Computed values

α-cristobalite SiO2(101) surface with 4.9 single silanol groups per nm², surface O atom (bonded to H and Si, and to In of the adsorbate; level with the adsorbate-free surface's top heavy atom) beside the adsorbed product of the step O-InMe2* + O3 → O-InMe(OOOMe)* (earlier: InMe3 binds at O-H and loses Me as CH4), surface coverage 0.61 nm⁻² / r²SCAN+rVV10 (remark: the product may have lower forms) / internuclear distance of the oxygen-hydrogen bond: 0.97 Å / internuclear distance of the oxygen-silicon bond: 1.66 Å / bond length between surface O and adsorbate In: 2.40 Å
am-Al2O3 with a surface OH concentration of 7.2 per nm², surface O atom (bonded to H and 2 Al; donating an H bond to O; 2.5 Å below the adsorbate-free surface's top heavy atom) beside intact adsorbed AlCl3, surface coverage 0.90 nm⁻² / r²SCAN+rVV10 (remark: one small patch, and a learned potential made the glass; the surface is metastable, as it has a lower form; a bond of the surface opens) / internuclear distance of the oxygen-hydrogen bond: 1.00 Å / shortest O–Al bond length: 1.78 Å / distance from O to its farthest bonded Al neighbor: 1.80 Å / H-bond distance between its own H and the accepting O atom: 1.70 Å